DFT results

Q: What does PBE0-D3(BJ) give for the gas-phase reaction GeMe(OH)3 → GeMe(OH)2 + OH?
A: The r(Ge-O), leaving ligand, reactant geometry is 1.769 Å, the summed Wiberg-Mayer bond order to the departing ligand is 0.78, the relaxed stretching force constant of the bond being broken is 374 N/m, the Bader fragment charge of the leaving ligand before dissociation is -0.65 e and the bond snapping energy (electronic, unrelaxed fragments) is 452 kJ/mol.

Task: estimate the PBE0-D3(BJ) result for the gas-phase reaction GeMe2(OMe)2 → GeMe2(OMe) + OMe.
Answer: r(Ge-O), leaving ligand, reactant geometry 1.780 Å, summed Wiberg-Mayer bond order to the departing ligand 0.76, relaxed stretching force constant of the bond being broken 364 N/m, Bader fragment charge of the leaving ligand before dissociation -0.66 e and bond snapping energy (electronic, unrelaxed fragments) 398 kJ/mol

Task: estimate the PBE0-D3(BJ) result for the gas-phase reaction GeCl(OiPr)3 → GeCl(OiPr)2 + OiPr.
Answer: r(Ge-O), leaving ligand, reactant geometry 1.739 Å, summed Wiberg-Mayer bond order to the departing ligand 0.81, relaxed stretching force constant of the bond being broken 425 N/m, Bader fragment charge of the leaving ligand before dissociation -0.60 e and bond snapping energy (electronic, unrelaxed fragments) 386 kJ/mol

Q: What does PBE0-D3(BJ) give for the gas-phase reaction Ge(OEt)4 → Ge(OEt)3 + OEt?
A: The r(Ge-O), leaving ligand, reactant geometry is 1.752 Å, the summed Wiberg-Mayer bond order to the departing ligand is 0.78, the relaxed stretching force constant of the bond being broken is 402 N/m, the Bader fragment charge of the leaving ligand before dissociation is -0.62 e and the bond snapping energy (electronic, unrelaxed fragments) is 394 kJ/mol.

Task: estimate the PBE0-D3(BJ) result for the gas-phase reaction GeCl3(OtBu) → GeCl3 + OtBu.
Answer: r(Ge-O), leaving ligand, reactant geometry 1.729 Å, summed Wiberg-Mayer bond order to the departing ligand 0.84, relaxed stretching force constant of the bond being broken 431 N/m, Bader fragment charge of the leaving ligand before dissociation -0.56 e and bond snapping energy (electronic, unrelaxed fragments) 359 kJ/mol

Task: estimate the PBE0-D3(BJ) result for the gas-phase reaction GeCl2(OH)2 → GeCl2(OH) + OH.
Answer: r(Ge-O), leaving ligand, reactant geometry 1.737 Å, summed Wiberg-Mayer bond order to the departing ligand 0.83, relaxed stretching force constant of the bond being broken 444 N/m, Bader fragment charge of the leaving ligand before dissociation -0.59 e and bond snapping energy (electronic, unrelaxed fragments) 421 kJ/mol

Q: What does PBE0-D3(BJ) give for the gas-phase reaction GeH2(thf) → GeH2 + THF (thf: tetrahydrofuran)?
A: The r(Ge-O), leaving ligand, reactant geometry is 2.141 Å, the summed Wiberg-Mayer bond order to the departing ligand is 0.38, the relaxed stretching force constant of the bond being broken is 73 N/m, the Bader fragment charge of the leaving ligand before dissociation is 0.06 e and the bond snapping energy (electronic, unrelaxed fragments) is 89 kJ/mol.